First-principles data

## Ba3Pb2 (P43212)
PBE+D3(BJ) results
E_form: -0.6 eV atom⁻¹

## PdNi6Al (P4/mmm)
DFT-PBEsol results
total magnetic moment per atom: 0.3 μB/atom

## Zr6AlSiC4 (P-6m2), on the lattice of Ti6AlSiC4
DFT-PBE results
DOS within ~0.4 eV of EF: 0.339 states/eV per atom

## GaAl3N4 (Pm), Pm order with 38% unlike pairs
DFT-PBEsol results
density: 4.014 g cm⁻³
⟨dNN⟩: 1.897 Å
a-axis length: 5.417 Å
b: 3.130 Å
lattice constant c: 10.09 Å
lattice angle β of the conventional cell: 90.00 °

## TiHfCN (P4/mmm)
LAK results
volume: 11 Å^3/atom

## NbS2, two-dimensional crystal
DFT-PBEsol results
D(EF): 0.868 states/eV per atom

## PdAu (Fd-3m)
DFT (r2SCAN) results
DOS within ~0.4 eV of EF: 0.596 states/eV per atom
total energy with respect to the R-3m-ordered phase: -1.570 meV per atom

## AgNiHfF7 (Cmcm)
PBE+U results
a-axis length: 6.545 Å
b: 10.82 Å
lattice constant c: 7.934 Å

## WMoS3Se (P3m1), -4.5% biaxial strain in the (0001) plane
GFN1-xTB (tight binding) results
remark: doubtful: it relaxed to a cell whose proportions differ from the given one's by over 8%
volume: 16 Å^3/atom

## MoZr2N3 (P-3m1), on the lattice of HfZr2N3
PBE+rVV10L results
DOS within ~0.2 eV of EF: 0.537 states/eV per atom

## Ti2AlAs3 (P-6m2)
PET-OMat-S (machine-learned potential) results
remark: without LO-TO splitting
highest Γ-point phonon frequency: 280 cm-1

## Ag4VO4 (I-4), -0.5% biaxial strain in the (100) plane
PET-OMat-S (machine-learned potential) results
energy relative to the unstrained structure: 0.197 meV per atom
average of the two in-plane principal stresses (tension taken as positive): -0.430 GPa

## CdZnGeO4 (Imma), +1.5% biaxial strain in the (010) plane
DFT-PBEsol results
remark: doubtful
hole effective mass (harmonic mean over directions): 2.690 mₑ

## GeSiO4 (Cmmm), +1.5% biaxial strain in the (001) plane
rigid-ion Morse (force field) results
energy relative to the unstrained structure: 5.485 meV per atom
average of the two in-plane principal stresses (tension taken as positive): 6.355 GPa

## BaFe2PbO6 (P4/mmm), -0.8% biaxial strain in the (001) plane
MACE-MPA-0 (machine-learned potential) results
energy relative to the unstrained structure: 1.002 meV per atom
average of the two in-plane principal stresses (tension taken as positive): -1.570 GPa

## ZrAl (P4/mmm)
DFT-PBEsol results
C13: 83.81 GPa
C33: 155.3 GPa
C44: 101.8 GPa
Poisson's ratio from the Hill-averaged bulk and shear moduli: 0.277
polycrystalline longitudinal sound velocity: 5.995 km/s
isotropic aggregate VS: 3.332 km/s